Simulation summary

Crystal	Space group	Method	Remark	Theoretical blueshift of the absorption onset from the bandgap [eV]	Photon energy hν at the 10 per micron onset of direct absorption [eV]	Optical absorption coefficient for vertical transitions at a wavelength of 589 nm [per μm]	Theoretical maximum power conversion efficiency of a 0.5 μm thick solar cell from direct absorption [%]
RbYNiS3	P21/m	r2SCAN+rVV10 shifted to the HSE06 gap	-	0.19	2.30	3.8	19.9
Ag3CuO2	R-3m, no. 166	r2SCAN shifted to the HSE06 gap	-	0.64	3.39	2.7	21.5
AcBiCaTe	R3m, no. 160	r2SCAN shifted to the HSE06 gap + SOC	-	0.73	1.65	22	3.9
Bi2Mg2Sr	P-3m1, no. 164	r2SCAN shifted to the HSE06 gap + SOC	-	0.28	1.87	21	14.4
zinc telluride (ZnTe)	P4_2/mnm, no. 136	r2SCAN+rVV10 shifted to the HSE06 gap	-	0.05	3.31	0.00	13.0
Cl6MnTiTl	Cc, no. 9	r2SCAN+U+rVV10 shifted to the HSE06 gap	-	0.17	4.62	0.00	4.9
Cs3CeEr3Se8	R-3m	r2SCAN+rVV10 shifted to the HSE06 gap	4f levels left out	0.37	2.54	0.24	15.4
Cs2Pb2NpS6	C2/m	r2SCAN+rVV10 shifted to the HSE06 gap	-	0.24	1.92	18	25.4
Cu2La2O5	P-1, no. 2	r2SCAN shifted to the HSE06 gap	-	0.12	2.77	0.00	8.2
Al4BaEuO8	P-31m, no. 162	r2SCAN shifted to the HSE06 gap	-	1.04	4.32	0.00	2.6
BiNpO4	P4/mmm, no. 123	r2SCAN shifted to the HSE06 gap	-	0.28	1.50	42	22.3
AgCuV2O6	C2/c	r2SCAN shifted to the HSE06 gap	-	0.04	2.22	2.9	21.4
MgO8Ti4	P1, no. 1	r2SCAN+U shifted to the HSE06 gap	-	0.05	1.60	17	29.7
S3Tl2Zr	P2_1/m, no. 11	r2SCAN+rVV10 shifted to the HSE06 gap	-	0.44	2.68	3.7	20.0
Mn3Ti3Te2O16	Cm	r2SCAN+U shifted to the HSE06 gap	-	0.07	3.99	0.59	19.4
CeMg4N4	C2/m	r2SCAN shifted to the HSE06 gap	-	0.41	2.91	0.00	8.1